Calculated properties

Formula; Space group; System; Method; Result
MgB2C2; Pnnm; (100) surface; the study of adsorption in HSE06 (starting from r2SCAN's structures); HSE06 adsorption energy of C 4.68 eV
K2Ir2Pt2GaAs3; C2; (010) surface; the study of adsorption in HSE06 (starting from r2SCAN's structures); "HSE06 adsorption energy of C 4.41 eV; ΔE_ads(CH3) at the HSE06 level 0.67 eV; difference in adsorption energy (C minus CH3) at the HSE06 level 3.74 eV"
Mg4Ta6Mo6InGeC9; Cm; (001) surface; the study of adsorption in HSE06 (starting from r2SCAN's structures); HSE06 adsorption energy of C 3.37 eV